Computed values

At the transition-state theory on optB88-vdW//r2SCAN+rVV10 level, the reaction HexSH → SH* + C6H13* (HexSH = hexanethiol) on bare TiN(100) (1.16 nm² cell, gas at 10 Pa) (remark: r2SCAN+rVV10 missed its lab check on sticking probabilities; crowded by its periodic images; the product can fall back, so it assumes a further step that takes 1 s; with estimated vibrations) shows a log10(r_net / s⁻¹) per site at 150 °C, competing reactions neglected of 1.4, a log10(r_net / s⁻¹) per site at 250 °C, competing reactions neglected of 1.3, a log10(r_net / s⁻¹) per site at 350 °C, competing reactions neglected of -0.3 and a log10(r_net / s⁻¹) per site at 450 °C, competing reactions neglected of -2.3.

At the HSE06 ΔSCF level, an Al atom (bonded to 4 O at 1.71 to 1.83 Å; 2.0 Å into the amorphous Al2O3 from the interface) in a stack of amorphous Al2O3/amorphous InGaZn4O7 heterostructure (remark: atoms' shifts narrowly missed their lab check; one small model of the interface; the frozen core made Al's shifts 12% off in test molecules) shows an Al 2p CLS vs. mean BE inside a-Al2O3 of -0.31 eV.

At the HSE06 level, a V_Ge-V_Ge pair in diamond-cubic Ge (Fd-3m, #227) (at the measured lattice, charge -2, spin 1, about C2h symmetry, nucleus: Ge with 3 Ge at 2.48 to 2.52 Å, with the most spin, mean of 4 alike) (remark: the ground state is unsure; probably depends on the cell's size; the isotropic part lacks core polarization) shows a smallest-magnitude principal value of the ⁷³Ge hyperfine tensor of -58.0 MHz, an intermediate-magnitude principal value of the ⁷³Ge hyperfine tensor of -58.5 MHz and a largest-magnitude principal value of the ⁷³Ge hyperfine tensor of -67.7 MHz.

At the transition-state theory on r2SCAN+rVV10 level, the reaction [CH3O3S]* + Hf(NMe2)4 → NMe2* + [CH3O3S]Hf(NMe2)3 (Hf(NMe2)4 = tetrakis(dimethylamido)hafnium) at a full inhibitor layer of methanesulfonic acid (bound by MeSO3H + OH* → CH3SO3* + H2O; 3.4 per nm²) on a-SiO2 (4.1 OH/nm²) (1.45 nm² cell, gas at 10 Pa) (remark: not checked against measurements; an unconfirmed saddle; one patch of a glass that a learned potential made; the separated products may be too high; the slab has a lower form; with estimated vibrations) shows a log10(r_net / s⁻¹) per site at 150 °C, competing reactions neglected of -4.3, a log10(r_net / s⁻¹) per site at 250 °C, competing reactions neglected of -4.5 and a log10(r_net / s⁻¹) per site at 350 °C, competing reactions neglected of -4.6.

According to r2SCAN+rVV10, single Li atom on freestanding 1T-HfSe2 monolayer with one Se vacancy in the top Se layer (where it lands from above) has a QB(Li) of 0.91 e and a shortest Li-Hf distance of 3.33 Å.

At the ωB97M-V without VV10//ωB97X-D3(BJ) level, gaseous In(vinyl)2 (name: divinylindium) shows a dipole moment of 0.05 D.

According to HSE06 on r2SCAN+rVV10 geometries, lead-doped o-Hf0.5Zr0.5O2 (Pbcn), dopant content 3.12% of cation sites, compensating oxygen-vacancy content 1.56% of oxygen sites (stress-free, one quasi-random Zr16Hf15PbO63 cell) (remark: not checked against measurements) has a calculated bandgap energy (counting any defect levels) of 4.55 eV.

At the optB88-vdW//rev-vdW-DF2 level, Al(CH3)2Cl adsorbed on Al-terminated θ-CuAl2(001) precovered with 15.7 Al per nm² (1.46 nm² cell) (remark: the same calculation in rev-vdW-DF2 missed its lab check on clean surfaces) shows an adsorption energy E_ads (negative = bound) of -1.24 eV and a change in adsorption energy relative to the clean surface (positive = weaker binding) of 0.14 eV.